Calculated properties

AlCaPt, (10-10) film, around 12 Å in thickness, indices relative to the ordered structure's axes, outermost Ca exchanged for Zr by PBEsol => density of states within about 0.2 eV of the Fermi level 0.603 states/eV per atom
S4Se2TaW2 in Cm, No. 8 by r2SCAN+D3(BJ) => density of states within about 0.2 eV of the Fermi level 0.315 states/eV per atom
GeHfNi in P6_3mc, No. 186, (10-10) facet, 10.6-Å-thick slab by PBEsol => density of states within about 0.2 eV of the Fermi level 0.637 states/eV per atom
LaCuAlSi2 in I-4m2, (100) surface, 6.1 Å film by WC => density of states within about 0.2 eV of the Fermi level 0.536 states/eV per atom
CuGe2Hf in P4/nmm, No. 129, (101) facet, 3.5-Å-thick slab by MS-B86bl => density of states within about 0.2 eV of the Fermi level 0.553 states/eV per atom
FeCoSb4 in P2/m, (110) surface, 11.2 Å film by PBEsol => density of states within about 0.2 eV of the Fermi level 0.684 states/eV per atom, spin polarisation near the Fermi level -9.54 %, largest spin moment on one atom 0.841 μB
Al2CuGaHf3Rh2 in Amm2, No. 38, (010) facet, 18.5-Å-thick slab by HISS (remark: doubtful) => density of states within about 0.2 eV of the Fermi level 0.279 states/eV per atom
BaPdAg2In4 in R-3m by r2SCAN (remark: doubtful) => density of states within about 0.2 eV of the Fermi level 0.372 states/eV per atom
EuGa4 in I4/mmm, No. 139, (100) facet, 4.3-Å-thick slab by PBEsol => density of states within about 0.2 eV of the Fermi level 1.257 states/eV per atom, spin polarisation near the Fermi level 44.41 %, largest spin moment on one atom 6.815 μB
AlAu2 in Cmc2_1, No. 36, (010) facet, 17.7-Å-thick slab by HISS => density of states within about 0.2 eV of the Fermi level 0.247 states/eV per atom
AlMg2Pt3 in Cmmm, No. 65, (010) facet, 6.2-Å-thick slab by v2-sregTM (remark: doubtful) => density of states within about 0.2 eV of the Fermi level 0.342 states/eV per atom
ordered InP0.5As0.5 in P4/mmm, No. 123, (110) facet, 11.1-Å-thick slab by PBEsol (remark: doubtful) => density of states within about 0.2 eV of the Fermi level 0.590 states/eV per atom
CoRh in I4_1/amd, No. 141, (100) facet, 5.4-Å-thick slab by r2SCAN => density of states within about 0.2 eV of the Fermi level 1.039 states/eV per atom, spin polarisation near the Fermi level -54.33 %, largest spin moment on one atom 2.212 μB
La3N3Ni2P2 in I4/mmm, No. 139, (100) facet, 7.5-Å-thick slab by vdW-DF3-opt2 => density of states within about 0.2 eV of the Fermi level 0.537 states/eV per atom
Cu3MgZn2 in P6_3/mmc, No. 194, (10-10) facet, 7.2-Å-thick slab by WC => density of states within about 0.2 eV of the Fermi level 0.265 states/eV per atom
Co2IrNi, (11-20) film, t ≈ 8 Å, outermost Co atoms replaced with Pt by PBEsol => density of states within about 0.2 eV of the Fermi level 1.419 states/eV per atom, spin polarisation near the Fermi level -32.37 %, largest spin moment on one atom 1.797 μB
C3Ge2Si4Sn in Imm2, No. 44, sheet, 2-layer by optB88-vdW => density of states within about 0.2 eV of the Fermi level 0.162 states/eV per atom
C2GaGeSc4 in P-6m2, No. 187, (11-20) facet, 6.5-Å-thick slab by HSE06 (remark: doubtful) => density of states within about 0.2 eV of the Fermi level 0.219 states/eV per atom
AuBa2Sr6 in Fm-3m, No. 225, (111) facet, 7.0-Å-thick slab by HSE06 (remark: doubtful) => density of states within about 0.2 eV of the Fermi level 0.908 states/eV per atom
FePt2 in I4_1/amd, No. 141, (001) facet, 17.2-Å-thick slab by LDA => density of states within about 0.2 eV of the Fermi level 0.922 states/eV per atom, spin polarisation near the Fermi level -32.83 %, largest spin moment on one atom 3.254 μB
C4NbTa2Ti in I-4m2, No. 119, (100) facet, 4.4-Å-thick slab by HSE12s (remark: doubtful) => density of states within about 0.2 eV of the Fermi level 0.364 states/eV per atom
Al3Pd in Pnma, No. 62, (100) facet, 6.7-Å-thick slab by r2SCAN => density of states within about 0.2 eV of the Fermi level 0.172 states/eV per atom
Fe4NiPt4 in I4/mmm, No. 139, (100) facet, 8.1-Å-thick slab by LDA => density of states within about 0.2 eV of the Fermi level 1.098 states/eV per atom, spin polarisation near the Fermi level -54.26 %, largest spin moment on one atom 3.009 μB
Cu5Pt4 in I4/mmm, No. 139, (100) facet, 3.9-Å-thick slab by r2SCAN (remark: doubtful) => density of states within about 0.2 eV of the Fermi level 0.910 states/eV per atom